wurtzite Al0.75Sc0.25N:Si with 12.5% cation-site substitution and 4.17% of cation sites vacant for charge compensation, zero pressure, one Al28Sc12Si6N48 SQS by r2SCAN+rVV10 => mean in-plane Born effective charge of Al (plane normal to c) 2.65 e, mean c-axis Born effective charge of Al 2.73 e, mean in-plane Born effective charge of Si (plane normal to c) 3.22 e, mean c-axis Born effective charge of Si 3.31 e, mean in-plane Born effective charge of Sc (plane normal to c) 3.03 e, mean c-axis Born effective charge of Sc 3.34 e
6.25 cat.% Al + 3.12 cat.% Si co-doped tetragonal ZrO2 (P42/nmc) with compensating O vacancies on 1.56% of O sites, zero pressure, one Zr29Al2SiO63 SQS by r2SCAN+rVV10 (remark: the tetragonal cell is distorted, and is tetragonal only on average; the cell is held, and may deform if free) => mean Born dynamical charge of Al 3.12 e, mean Born dynamical charge of Zr 5.36 e, mean Born dynamical charge of Si 3.89 e, mean Born dynamical charge of O -2.63 e
wurtzite AlN doped with 16.7% Sc on the cation sites, with the dopants aligned in continuous columns along the c axis, Al40Sc8N48 cell at its equilibrium lattice parameters by r2SCAN+rVV10 => mean in-plane Born effective charge of Al (plane normal to c) 2.59 e, mean c-axis Born effective charge of Al 2.67 e, mean in-plane Born effective charge of Sc (plane normal to c) 3.00 e, mean c-axis Born effective charge of Sc 3.34 e, mean in-plane Born effective charge of N (plane normal to c) -2.65 e, mean c-axis Born effective charge of N -2.78 e
(Zn, Zr)-codoped w-AlN with Zn on 16.7% and Zr on 16.7% of cation sites, zero pressure, one Al32Zn8Zr8N48 SQS by r2SCAN+rVV10 => mean in-plane Born effective charge of Al (plane normal to c) 2.64 e, mean c-axis Born effective charge of Al 2.77 e, mean in-plane Born effective charge of Zn (plane normal to c) 1.83 e, mean c-axis Born effective charge of Zn 1.96 e, mean in-plane Born effective charge of Zr (plane normal to c) 3.93 e, mean c-axis Born effective charge of Zr 4.31 e
wurtzite AlN with Y on 33.3% of the cation sites, (0001) film at 0% biaxial strain, one quasi-random Al32Y16N48 cell by r2SCAN+rVV10 => mean in-plane Born effective charge of Al (plane normal to c) 2.62 e, mean c-axis Born effective charge of Al 2.72 e, mean in-plane Born effective charge of Y (plane normal to c) 3.19 e, mean c-axis Born effective charge of Y 3.35 e, mean in-plane Born effective charge of N (plane normal to c) -2.81 e, mean c-axis Born effective charge of N -2.93 e
ZrO2 in the monoclinic P21/c phase with cation-site fractions of 3.12% Al and 3.12% Gd and a compensating O-site vacancy fraction of 1.56%, zero pressure, one Zr30AlGdO63 SQS by r2SCAN+rVV10 => mean Born dynamical charge of Al 3.35 e, mean Born dynamical charge of Zr 5.26 e, mean Born dynamical charge of Gd 3.99 e, mean Born dynamical charge of O -2.62 e
(Mg, V)-codoped w-AlN with Mg on 4.17% and V on 2.08% of cation sites, zero pressure, one Al45Mg2VN48 SQS by r2SCAN+rVV10 => mean in-plane Born effective charge of Al (plane normal to c) 2.55 e, mean c-axis Born effective charge of Al 2.71 e, mean in-plane Born effective charge of Mg (plane normal to c) 1.82 e, mean c-axis Born effective charge of Mg 1.99 e, mean in-plane Born effective charge of V (plane normal to c) 3.02 e, mean c-axis Born effective charge of V 3.63 e
AlN (wurtzite), Lu content 16.7% of cation sites, (0001) film, +2% biaxial strain, one Al40Lu8N48 SQS by r2SCAN+rVV10 => mean in-plane Born effective charge of Al (plane normal to c) 2.59 e, mean c-axis Born effective charge of Al 2.74 e, mean in-plane Born effective charge of Lu (plane normal to c) 2.82 e, mean c-axis Born effective charge of Lu 3.26 e, mean in-plane Born effective charge of N (plane normal to c) -2.63 e, mean c-axis Born effective charge of N -2.83 e
polar orthorhombic (Pca21) HfO2 with Al on 6.25% of the cation sites and compensating vacancies on 1.56% of the O sites, (111) film, -1% biaxial strain, one Hf30Al2O63 SQS by r2SCAN+rVV10 => mean Born dynamical charge of Al 3.35 e, mean Born dynamical charge of Hf 5.16 e, mean Born dynamical charge of O -2.56 e
AlN (wurtzite), Gd content 33.3% of cation sites, (0001) film, -3% biaxial strain, one Al32Gd16N48 SQS by r2SCAN+rVV10 => mean in-plane Born effective charge of Al (plane normal to c) 2.62 e, mean c-axis Born effective charge of Al 2.74 e, mean in-plane Born effective charge of Gd (plane normal to c) 3.29 e, mean c-axis Born effective charge of Gd 3.34 e, mean in-plane Born effective charge of N (plane normal to c) -2.84 e, mean c-axis Born effective charge of N -2.94 e
wurtzite AlN with B on 4.17% of the cation sites, (0001) film at -3% biaxial strain, one quasi-random Al46B2N48 cell by r2SCAN+rVV10 => mean in-plane Born effective charge of Al (plane normal to c) 2.52 e, mean c-axis Born effective charge of Al 2.66 e, mean in-plane Born effective charge of B (plane normal to c) 2.32 e, mean c-axis Born effective charge of B 2.41 e, mean in-plane Born effective charge of N (plane normal to c) -2.51 e, mean c-axis Born effective charge of N -2.65 e
wurtzite Al0.75Sc0.25N with La on 2.08% of the cation sites, stress-free, one quasi-random Al35Sc12LaN48 cell by r2SCAN+rVV10 => mean in-plane Born effective charge of Al (plane normal to c) 2.62 e, mean c-axis Born effective charge of Al 2.74 e, mean in-plane Born effective charge of Sc (plane normal to c) 3.01 e, mean c-axis Born effective charge of Sc 3.26 e, mean in-plane Born effective charge of La (plane normal to c) 3.82 e, mean c-axis Born effective charge of La 3.87 e
polar orthorhombic (Pca21) Hf0.75Zr0.25O2 with Al on 12.5% of the cation sites and compensating vacancies on 3.12% of the O sites, zero pressure, one Hf21Zr7Al4O62 SQS by r2SCAN+rVV10 => mean Born dynamical charge of Al 3.28 e, mean Born dynamical charge of Hf 5.11 e, mean Born dynamical charge of Zr 5.26 e, mean Born dynamical charge of O -2.54 e
(Sr, Ti)-codoped w-AlN with Sr on 8.33% and Ti on 8.33% of cation sites, zero pressure, one Al40Sr4Ti4N48 SQS by r2SCAN+rVV10 => mean in-plane Born effective charge of Al (plane normal to c) 2.59 e, mean c-axis Born effective charge of Al 2.74 e, mean in-plane Born effective charge of Sr (plane normal to c) 2.32 e, mean c-axis Born effective charge of Sr 2.49 e, mean in-plane Born effective charge of Ti (plane normal to c) 3.51 e, mean c-axis Born effective charge of Ti 3.91 e
polar orthorhombic (Pca21) ZrO2 with Al on 12.5% of the cation sites and Nb on 12.5% of the cation sites, stress-free, one quasi-random Zr24Al4Nb4O64 cell by r2SCAN+rVV10 => mean Born dynamical charge of Al 3.41 e, mean Born dynamical charge of Zr 5.37 e, mean Born dynamical charge of Nb 6.16 e, mean Born dynamical charge of O -2.61 e
(In, La)-codoped w-AlN with In on 8.33% and La on 8.33% of cation sites, zero pressure, one Al40In4La4N48 SQS by r2SCAN+rVV10 => mean in-plane Born effective charge of Al (plane normal to c) 2.59 e, mean c-axis Born effective charge of Al 2.71 e, mean in-plane Born effective charge of In (plane normal to c) 2.72 e, mean c-axis Born effective charge of In 2.95 e, mean in-plane Born effective charge of La (plane normal to c) 3.80 e, mean c-axis Born effective charge of La 3.82 e
Al0.75Sc0.25N (wurtzite), Gd content 2.08% of cation sites, zero pressure, one Al35Sc12GdN48 SQS by r2SCAN+rVV10 => mean in-plane Born effective charge of Al (plane normal to c) 2.62 e, mean c-axis Born effective charge of Al 2.74 e, mean in-plane Born effective charge of Sc (plane normal to c) 2.99 e, mean c-axis Born effective charge of Sc 3.25 e, mean in-plane Born effective charge of Gd (plane normal to c) 3.19 e, mean c-axis Born effective charge of Gd 3.23 e
(Mg, Hf)-codoped w-AlN with Mg on 16.7% and Hf on 16.7% of cation sites, (0001) film, -3% biaxial strain, one Al32Mg8Hf8N48 SQS by r2SCAN+rVV10 => mean in-plane Born effective charge of Al (plane normal to c) 2.59 e, mean c-axis Born effective charge of Al 2.71 e, mean in-plane Born effective charge of Mg (plane normal to c) 1.84 e, mean c-axis Born effective charge of Mg 1.98 e, mean in-plane Born effective charge of Hf (plane normal to c) 3.60 e, mean c-axis Born effective charge of Hf 3.81 e
Hf0.5Zr0.5O2 with the monoclinic P21/c structure, Al acceptors on 12.5% of the cation sublattice, O-site vacancies (3.12%) providing charge compensation, Hf14Zr14Al4O62 SQS supercell, one configuration, matched to the polar phase's (111) plane at -2% biaxial strain, own lowest-energy orientation by r2SCAN+rVV10 (remark: the monoclinic phase is strongly distorted) => mean Born dynamical charge of Al 3.24 e, mean Born dynamical charge of Hf 5.07 e, mean Born dynamical charge of Zr 5.15 e, mean Born dynamical charge of O -2.52 e
(Zn, Zr)-codoped w-Al0.75Sc0.25N with Zn on 4.17% and Zr on 4.17% of cation sites, zero pressure, one Al32Sc12Zr2Zn2N48 SQS by r2SCAN+rVV10 => mean in-plane Born effective charge of Al (plane normal to c) 2.63 e, mean c-axis Born effective charge of Al 2.76 e, mean in-plane Born effective charge of Zr (plane normal to c) 3.89 e, mean c-axis Born effective charge of Zr 4.29 e, mean in-plane Born effective charge of Sc (plane normal to c) 3.02 e, mean c-axis Born effective charge of Sc 3.29 e
Al,Sc-codoped polar orthorhombic (Pca2_1) Hf0.5Zr0.5O2 with Al on 3.12% and Sc on 3.12% of the cation sites and compensating vacancies on 1.56% of the O sites, zero pressure, one Hf15Zr15AlScO63 SQS by r2SCAN+rVV10 => mean Born dynamical charge of Al 3.10 e, mean Born dynamical charge of Hf 5.21 e, mean Born dynamical charge of Zr 5.29 e, mean Born dynamical charge of Sc 4.02 e, mean Born dynamical charge of O -2.61 e
wurtzite AlN with Si on 2.08% of the cation sites and C on 2.08% of the anion sites, stress-free, one quasi-random Al47SiCN47 cell by r2SCAN+rVV10 => mean in-plane Born effective charge of Al (plane normal to c) 2.53 e, mean c-axis Born effective charge of Al 2.69 e, mean in-plane Born effective charge of Si (plane normal to c) 2.96 e, mean c-axis Born effective charge of Si 2.91 e, mean in-plane Born effective charge of N (plane normal to c) -2.54 e, mean c-axis Born effective charge of N -2.70 e
wurtzite-type AlN with indium on 8.33% of the cation sites, segregated to every second (0001) plane, Al44In4N48 cell at its equilibrium lattice parameters by r2SCAN+rVV10 => mean in-plane Born effective charge of Al (plane normal to c) 2.55 e, mean c-axis Born effective charge of Al 2.68 e, mean in-plane Born effective charge of In (plane normal to c) 2.61 e, mean c-axis Born effective charge of In 2.92 e, mean in-plane Born effective charge of N (plane normal to c) -2.55 e, mean c-axis Born effective charge of N -2.70 e
wurtzite Al0.75Sc0.25N:Si with 6.25% cation-site substitution and 2.08% of cation sites vacant for charge compensation, (0001) film, -3% biaxial strain, one Al32Sc12Si3N48 SQS by r2SCAN+rVV10 => mean in-plane Born effective charge of Al (plane normal to c) 2.61 e, mean c-axis Born effective charge of Al 2.70 e, mean in-plane Born effective charge of Sc (plane normal to c) 3.05 e, mean c-axis Born effective charge of Sc 3.24 e, mean in-plane Born effective charge of Si (plane normal to c) 3.17 e, mean c-axis Born effective charge of Si 3.37 e
wurtzite Al0.75Sc0.25N with C and O substituting for 2.08% and 2.08% of the anions, respectively, zero pressure, one Al36Sc12CN46O SQS by r2SCAN+rVV10 => mean in-plane Born effective charge of Al (plane normal to c) 2.61 e, mean c-axis Born effective charge of Al 2.72 e, mean in-plane Born effective charge of Sc (plane normal to c) 2.96 e, mean c-axis Born effective charge of Sc 3.38 e, mean in-plane Born effective charge of N (plane normal to c) -2.71 e, mean c-axis Born effective charge of N -2.88 e
wurtzite AlN with B on 16.7% of the cation sites, with the dopants filling adjacent basal planes in turn, stress-free, Al40B8N48 cell by r2SCAN+rVV10 => mean in-plane Born effective charge of Al (plane normal to c) 2.56 e, mean c-axis Born effective charge of Al 2.77 e, mean in-plane Born effective charge of B (plane normal to c) 2.17 e, mean c-axis Born effective charge of B 2.22 e, mean in-plane Born effective charge of N (plane normal to c) -2.49 e, mean c-axis Born effective charge of N -2.68 e
wurtzite AlN with Yb on 4.17% of the cation sites, stress-free, one quasi-random Al46Yb2N48 cell by r2SCAN+rVV10 => mean in-plane Born effective charge of Al (plane normal to c) 2.54 e, mean c-axis Born effective charge of Al 2.69 e, mean in-plane Born effective charge of Yb (plane normal to c) 2.91 e, mean c-axis Born effective charge of Yb 3.13 e, mean in-plane Born effective charge of N (plane normal to c) -2.56 e, mean c-axis Born effective charge of N -2.71 e
AlN (wurtzite), La content 16.7% of cation sites, (0001) film, +2% biaxial strain, one Al40La8N48 SQS by r2SCAN+rVV10 => mean in-plane Born effective charge of Al (plane normal to c) 2.61 e, mean c-axis Born effective charge of Al 2.73 e, mean in-plane Born effective charge of La (plane normal to c) 3.78 e, mean c-axis Born effective charge of La 3.98 e, mean in-plane Born effective charge of N (plane normal to c) -2.80 e, mean c-axis Born effective charge of N -2.94 e
Al,Ge-codoped polar orthorhombic (Pca2_1) Hf0.5Zr0.5O2 with Al on 12.5% and Ge on 6.25% of the cation sites and compensating vacancies on 3.12% of the O sites, zero pressure, one Hf13Zr13Al4Ge2O62 SQS by r2SCAN+rVV10 (remark: the polar phase is strongly distorted) => mean Born dynamical charge of Al 3.27 e, mean Born dynamical charge of Hf 5.13 e, mean Born dynamical charge of Zr 5.22 e, mean Born dynamical charge of Ge 4.33 e, mean Born dynamical charge of O -2.52 e
Al0.67Sc0.33N (wurtzite), Y content 8.33% of cation sites, (0001) film, -1% biaxial strain, one Al28Sc16Y4N48 SQS by r2SCAN+rVV10 => mean in-plane Born effective charge of Al (plane normal to c) 2.66 e, mean c-axis Born effective charge of Al 2.73 e, mean in-plane Born effective charge of Sc (plane normal to c) 3.02 e, mean c-axis Born effective charge of Sc 3.25 e, mean in-plane Born effective charge of Y (plane normal to c) 3.23 e, mean c-axis Born effective charge of Y 3.35 e
(Mg, Ti)-codoped w-Al0.67Sc0.33N with Mg on 4.17% and Ti on 4.17% of cation sites, zero pressure, one Al28Sc16Ti2Mg2N48 SQS by r2SCAN+rVV10 => mean in-plane Born effective charge of Al (plane normal to c) 2.67 e, mean c-axis Born effective charge of Al 2.78 e, mean in-plane Born effective charge of Sc (plane normal to c) 3.00 e, mean c-axis Born effective charge of Sc 3.27 e, mean in-plane Born effective charge of Ti (plane normal to c) 3.50 e, mean c-axis Born effective charge of Ti 4.08 e
AlN (wurtzite), Er content 50% of cation sites, zero pressure, one Al24Er24N48 SQS by r2SCAN+rVV10 => mean in-plane Born effective charge of Al (plane normal to c) 2.67 e, mean c-axis Born effective charge of Al 2.76 e, mean in-plane Born effective charge of Er (plane normal to c) 3.00 e, mean c-axis Born effective charge of Er 3.31 e, mean in-plane Born effective charge of N (plane normal to c) -2.83 e, mean c-axis Born effective charge of N -3.04 e